First-principles data

HSE06 gives a 2D form of WSSe a computed smallest direct gap of 2.110 eV.
HSE06 gives PbTiTa2Se8 [Cm] (remark: doubtful: the step to a band edge, which was taken from another method's bands, may not hold here) a computed smallest direct gap of 0.809 eV.
SCAN predicts that rutile hafnium oxide has a computed smallest direct gap of 4.437 eV. Experiment gives HfO2 (phase not stated) a smallest direct gap of 5.9 eV.
optB86b-vdW gives SrNbSbS6 [P312] (+3% uniaxial strain along [0001]) (remark: doubtful: the gap is so narrow that the bands may be crossed or inverted) a computed smallest direct gap of 0.157 eV.
r2SCAN0 gives Sn3GeO4 [Cm, monoclinic] a computed smallest direct gap of 3.502 eV.
revPBE gives TiSnBa2O6 [Fm-3m, cubic] (biaxially strained by +2% in the (001) plane) a computed smallest direct gap of 2.484 eV.
PBEsol0 predicts that Au2Na2TeSe [P4mm, tetragonal] (under 0.5 GPa) (remark: doubtful: the k-mesh, or the interpolation on it, may be too coarse) has a computed smallest direct gap of 0.683 eV.
mBJ predicts that GaIn2As3 [Imm2, orthorhombic] (biaxially strained by +1% in the (001) plane) has a computed smallest direct gap of 0.451 eV.
HSE06 predicts that ZrGe2N4 [R3m, rhombohedral] (under uniaxial strain of +1.5% in the [0001] direction) has a computed smallest direct gap of 1.978 eV.
HSE06@PBE gives rock-salt silver chloride (+4.5% [001]/[110] shear strain) a computed smallest direct gap of 4.109 eV. Measurements on unstrained AgCl (Fm-3m) find a smallest direct gap of 5.15 eV (single crystal, direct transition at zone centre).
GW (G₀W₀@LDA) predicts that wurtzite aluminum nitride (biaxially strained by +2% in the (0001) plane) has a computed smallest direct gap of 5.207 eV. Measurements on unstrained AlN (wurtzite, P63mc) find a band gap of 6.2 eV (298 K).
LDA gives MoWTe4 [Cm, monoclinic] (under 1 GPa) a computed smallest direct gap of 0.928 eV.
HSE06 predicts that Zn2SeTe [P3m1, trigonal] (biaxially strained by -1.5% in the (11-20) plane) has a computed smallest direct gap of 1.246 eV. Experiment gives unstrained ZnSe0.5Te0.5 (alloy, F-43m) a band gap of 2.12 eV.
PBE+SOC gives a sheet of MoSeTe (+1.2% biaxial strain in its plane) a computed smallest direct gap of 1.169 eV.
PBE0@PBE predicts that corundum-type In2O3 [R-3c] (-1.5% uniaxial strain along [0001]) has a computed smallest direct gap of 3.450 eV. Experiment gives unstrained In2O3 (cubic, Ia-3) a band gap of 2.8 eV.
r2SCAN gives BaTiO3 [Pm-3m] (on the lattice of SrTiO3) a computed smallest direct gap of 2.375 eV. As measured, unstrained BaTiO3 (Pm-3m) has a band gap of 3.41 eV (thermal gap from high-temperature equilibrium conductivity (above 600 C), conductivity minimum vs PO2).
HSE06@PBE predicts that Al2GaInP4 [Pm, monoclinic] has a computed smallest direct gap of 2.093 eV.
PBE gives Al2InSb3 [P3m1, trigonal] a computed smallest direct gap of 0.758 eV.
PBEsol predicts that SnSiO4 [P2] (-2% uniaxial strain along [010]) has a computed smallest direct gap of 2.136 eV.
HSE06@PBE gives zircon-type ZrSiO4 (biaxially strained by +1.5% in the (001) plane, cell otherwise fixed) a computed smallest direct gap of 6.980 eV.
HSE06@PBE predicts that beta-Sn3N4 [P63/m] has a computed smallest direct gap of 1.303 eV. Experiment gives Sn3N4 (γ, spinel, Fd-3m) a band gap of 1.55 eV.
LDA predicts that Se2S [C2, monoclinic] (biaxially strained by -2% in the (001) plane) has a computed smallest direct gap of 0.446 eV.
rev-vdW-DF2 predicts that PtBrCl [Cc, monoclinic] (biaxially strained by +0.5% in the (010) plane) has a computed smallest direct gap of 1.126 eV.
HSE06@PBE gives Zn4CdMgO6 [P2/m, monoclinic] a computed smallest direct gap of 2.706 eV.